Formula & Symmetry & System & Theory & Result \\
\hline
Ca$_2$PCl & R$\bar{3}$m, #166 & - & DFT-PBEsol & formation energy per atom -1.70 eV/atom \\
BiGaF$_6$ & R$\bar{3}$, #148 & (11$\bar{2}$0)-plane biaxial strain: -0.5% & hybrid DFT (HSE06) & minimum optical phonon frequency ω$_{min}$ at the Γ point (imaginary modes negative) 78.70 cm^-1 \\